First-principles data

The (0 1 0) surface plane of SrTeO₄ (P2/c) (film thickness 12.1 Å) was studied in DFT (PBEsol), where its ionization potential equals 5.7 eV. Within r2SCAN meta-GGA, the (001) surface of YAgSe2 (P-421m) (4.3 Å film) is found to have an ionization potential of 6.1 eV. An ultrathin sheet of beta-TeI (layer count 2) was studied in DFT-LDA, where its ionization potential equals 5.7 eV. Within DFT (PBEsol), the (1 0 0) surface plane of LaYO₂Te (I4mm) (film thickness 4.0 Å) is found to have an ionization potential of 3.8 eV.